Simulation summary

Bi₃AsSb₄Se₆Te₆ [Pm, No. 6]; r²SCAN+rVV10 (remark: doubtful: it includes the strain energy of another functional's geometry); excess enthalpy over a mechanical mixture of Cm Bi₂Sb₂Se₃Te₃ and Cm As₂Sb₂Se₃Te₃: 10.02 meV per atom
BiAs3Sb4Se6Te6 [Pm]; RPBE+D3 (remark: doubtful: it includes the strain energy of another functional's geometry); excess enthalpy over a mechanical mixture of Cm Bi₂Sb₂Se₃Te₃ and Cm As₂Sb₂Se₃Te₃: 14.00 meV per atom